Calculated properties

Q: What does r2SCAN+rVV10//rev-vdW-DF2 give for atomic Ta adsorbed on Si-terminated TaSi2(10-12) precovered with 2.6 SiCl per nm² (1.53 nm² cell) (remark: the same calculation in rev-vdW-DF2 missed its lab check on clean surfaces)?
A: The ΔE_form vs. Ta(s) is 0.51 eV and the change in E_ads with respect to the pristine surface (positive = less strongly bound) is -0.36 eV.

Q: What does HSE06 give for interstitial H near the interface of SiO2 on Si(001) under 1.5% biaxial tension (1.2 Å into the amorphous SiO2 from interface 1, bonded to 1 Si at charge +1, bonded to 1 H at charge -1, Fermi level at the VBM of Si, against H2 molecules) (remark: one site in one model; includes a wider rearrangement of the stack; not checked against measurements)?
A: The defect formation energy E_f for q = +1 is -0.08 eV.

Q: What does HSE06 give for interstitial H near the interfaces of HfO2 over SiO2 on Si(001) (0.5 Å into the amorphous SiO2 from interface 4, the lower (001) face of Si against SiO2, bonded to 1 O at charge +1, bonded to 1 Si at charge -1, Fermi level at the VBM of Si, against H2 molecules) (remark: one site in one model; its rebonding leaves an atom further out short of a bond; not checked against measurements)?
A: The defect formation energy E_f for q = 0 is 1.57 eV.

Q: What does DD-PBE0 give for O interstitial in amorphous In-Ga-O (In:Ga = 1:5) (site where it relaxes to a peroxide ion at charge 0, O bonded to Ga (1.97, 2.01 Å) and its partner O to Ga (1.95 Å), In (2.23 Å), EF at the conduction band bottom, against ½O2) (remark: a learned potential made the glass; not checked against measurements, and a related check on crystals missed; one site in one model)?
A: The E^f (q = -2) is -2.48 eV.

Q: What does HSE06 give for oxygen interstitial (O_i) in a-In-Ga-Zn-O with In:Ga:Zn = 2:1:2 (mean over 3 sites with 2 In + 1 Ga around the defect's anion, Fermi level at the conduction band minimum, against ½O2) (remark: a learned potential made the glass; not checked against measurements, and a related check on crystals missed)?
A: The E^f (q = -2) is -0.56 eV.

Task: estimate the HSE06 result for the oxygen vacancy (V_O) close to the interface of indium-terminated InP(001) with HfO2 (2.1 Å into the amorphous HfO2 from interface 1, the upper cation-terminated (001) face of InP against HfO2, at a site bonded to 3 Hf, Fermi level at the VBM of InP, against O2 molecules) (remark: one site in one model; includes a wider rearrangement of the stack; the carrier is trapped on other atoms nearby; not converged with the cell's size; not checked against measurements).
Answer: defect formation energy E_f for q = 0 3.98 eV

Q: What does r2SCAN give for O_i near the a-Al2O3/a-In3GaZn2O8 interface (2.7 Å into the amorphous In3GaZn2O8 from interface 1, bonded to 1 In + 1 O + 1 Zn at charge +1, bonded to 2 Ga + 1 In at charge -2, Fermi level at the VBM of amorphous In3GaZn2O8, against O2 molecules) (remark: one site in one model; its depth differs with its charge; not checked against measurements)?
A: The defect formation energy E_f for q = +1 is 0.39 eV.

Q: What does rev-vdW-DF2 give for CH3CHOH* on Cl-precovered Ru(0001), 5.9 Cl nm⁻² (in-plane cell area 1.02 nm²) (remark: this method missed its lab check on clean surfaces)?
A: The formation energy relative to CH4(g), H2O(g) and H2(g) is 1.41 eV and the change in E_ads with respect to the pristine surface (positive = less strongly bound) is 0.18 eV.

Task: estimate the optB88-vdW//rev-vdW-DF2 result for TiF2 adsorbed on Al-terminated γ-TiAl(110) precovered with 17.5 Al per nm² (in-plane cell area 1.37 nm²) (remark: the same calculation in rev-vdW-DF2 missed its lab check on clean surfaces).
Answer: formation energy relative to Ti(s), HF(g) and H2(g) -3.65 eV and change in E_ads with respect to the pristine surface (positive = less strongly bound) 0.51 eV

Task: estimate the r2SCAN+rVV10//rev-vdW-DF2 result for SiH3SiH2SiH2 adsorbed on Si-terminated tetragonal WSi2(112) precovered with 4.0 N(CH3)2 per nm² (1.24 nm² cell) (remark: the same calculation in rev-vdW-DF2 missed its lab check on clean surfaces).
Answer: formation energy referenced to gas-phase SiH4 and H2 -0.47 eV and change in E_ads with respect to the pristine surface (positive = less strongly bound) 0.63 eV

Task: estimate the HSE06 result for interstitial O near the interface of SiO2 on Si0.75Ge0.25(110) strained to Si (0.3 Å into the Si0.75Ge0.25 from interface 1, bonded to 2 Si at charge 0, bonded to 2 Si at charge -2, Fermi level at the VBM of Si0.75Ge0.25, against O2 molecules) (remark: one site in one model; not checked against measurements).
Answer: defect formation energy E_f for q = 0 -3.85 eV and defect formation energy E_f for q = -2 1.02 eV

Q: What does r2SCAN give for V_Ga near the interface of Si3N4 on polar Al0.25Ga0.75N surfaces (5.8 Å into the Al0.25Ga0.75N from interface 1, the metal face, (0001), of Al0.25Ga0.75N against Si3N4, at a site bonded to 4 N, Fermi level at the VBM of Al0.25Ga0.75N, against α-Ga) (remark: one site in one model; the defect moves or rebonds away from this site; not checked against measurements)?
A: The defect formation energy E_f for q = +3 is 6.48 eV, the defect formation energy E_f for q = +2 is 7.00 eV and the defect formation energy E_f for q = +1 is 7.37 eV.

Q: What does optB88-vdW//rev-vdW-DF2 give for Ti(N(CH3)2)2Cl adsorbed on Si/Ti-terminated Ti5Si3(0001) (remark: the same calculation in rev-vdW-DF2 missed its lab check; the program warned about an electronic state)?
A: The formation energy with Ti(s), CH4(g), NH3(g), HCl(g) and H2(g) as reference species is -2.16 eV.

Task: estimate the r2SCAN+rVV10//rev-vdW-DF2 result for TiCp2 adsorbed on Si-terminated C49-TiSi2(021) (axes a < c < b) (remark: the same calculation in rev-vdW-DF2 missed its lab check; the surface itself rearranges).
Answer: formation energy relative to Ti(s), CH4(g) and H2(g) 9.91 eV

Task: estimate the rev-vdW-DF2 result for SiHI2* on Si-terminated NbSi2(10-12) precovered by CH3O* at 7.8 nm⁻² (in-plane cell area 1.53 nm²) (remark: this method missed its lab check on clean surfaces; the surface itself rearranges; includes a transfer of charge that depends on the cell, and is probably overstated).
Answer: formation energy relative to HI(g), SiH4(g) and H2(g) -1.17 eV

Q: What does HSE06 give for Ga at the As site near the In0.5Ga0.5As(110) interface with Al2O3 on top (0.7 Å into the In0.5Ga0.5As from interface 1, the upper (110) face of In0.5Ga0.5As against Al2O3, at a site bonded to 1 Al + 2 Ga + 1 In, Fermi level at the VBM of In0.5Ga0.5As, against α-Ga and grey As) (remark: one site in one model; a hybrid's energy for a metal is a doubtful reference; not checked against measurements)?
A: The defect formation energy E_f for q = +2 is 0.19 eV and the defect formation energy E_f for q = 0 is 0.15 eV.

Q: What does HSE06 (relaxed in HSE06) give for interstitial Cl in amorphous In-Zn oxide (In:Zn = 2:1) (at a site where it rests at charge -1 as a chloride ion, with Cl bonded to Zn at 2.32 Å, Zn at 2.35 Å, In at 2.60 Å, Fermi level at the conduction band minimum, against ½Cl2) (remark: a learned potential made the glass; not checked against measurements; one site in one model; includes a lasting rearrangement of the glass)?
A: The E^f (q = -1) is -0.33 eV.

Q: What does rev-vdW-DF2 give for Ni(CO)(ads) on NiSi2(111) with Si termination and a precoverage of 10.4 Si/nm² (in-plane cell area 1.15 nm²) (remark: this method missed its lab check on clean surfaces)?
A: The energy of formation from Ni(s), CH4(g), H2O(g) and H2(g) is 1.20 eV and the change in E_ads with respect to the pristine surface (positive = less strongly bound) is 0.27 eV.

Task: estimate the RPBE//rev-vdW-DF2 result for SiH3SiH2 adsorbed on Co/Si-terminated CoSi(100) precovered with 8.5 Cl per nm² (1.17 nm² cell) (remark: the same calculation in rev-vdW-DF2 missed its lab check on clean surfaces; the surface itself rearranges; the layer rearranges into a higher form than its reference, and a lower one may exist).
Answer: formation energy referenced to gas-phase SiH4 and H2 2.31 eV and change in E_ads with respect to the pristine surface (positive = less strongly bound) 3.82 eV

Task: estimate the r2SCAN result for substitutional C on the Si site near the interface of SiO2 on the polar faces of 4H-SiC, model 3 (4.7 Å into the amorphous SiO2 from interface 1, the Si face, (0001), of 4H-SiC against SiO2, at a site bonded to 4 O, Fermi level at the VBM of 4H-SiC, against graphite and Si) (remark: one site in one model; not checked against measurements).
Answer: defect formation energy E_f for q = 0 7.89 eV

Q: What does HISS give for H interstitial close to the Si(001)/Si4O5N2 interface (0.0 Å into amorphous Si4O5N2 from interface 1, bonded to 1 Si at charge +1 and to 1 Si at charge -1, EF at the Si VBM, H2 molecule reference) (remark: one site in one model; includes a wider rearrangement of the stack; not checked against measurements)?
A: The defect formation energy E_f for q = +1 is -0.49 eV.

Task: estimate the r2SCAN result for C on Al's site near the interface of amorphous Al2O3 on amorphous InGaZnO4 (0.1 Å into the amorphous Al2O3 from interface 2, at a site bonded to 4 O, Fermi level at the VBM of amorphous InGaZnO4, against graphite and fcc Al) (remark: one site in one model; includes a wider rearrangement of the stack; not converged with the cell's size; not checked against measurements).
Answer: defect formation energy E_f for q = +1 4.00 eV

Q: What does HSE06 give for interstitial H near the interface of Al2SiO5 on GaN(0001) (2.3 Å into the amorphous Al2SiO5 from interface 2, the N face, (000-1), of GaN against Al2SiO5, bonded to 2 O at charge +1, bonded to 1 Al at charge -1, Fermi level at the VBM of GaN, against H2 molecules) (remark: one site in one model; not checked against measurements)?
A: The defect formation energy E_f for q = +1 is -2.25 eV and the defect formation energy E_f for q = -1 is 3.17 eV.

Q: What does HISS give for Mo on Al's site near the interface of amorphous Al2O3 on monolayer MoS2 (2.9 Å into the amorphous Al2O3 from interface 1, at a site bonded to 4 O, Fermi level at the VBM of monolayer MoS2, against bcc Mo and fcc Al) (remark: one site in one model; a hybrid's energy for a metal is a doubtful reference; not checked against measurements)?
A: The defect formation energy E_f for q = +3 is 1.05 eV and the defect formation energy E_f for q = +2 is 0.70 eV.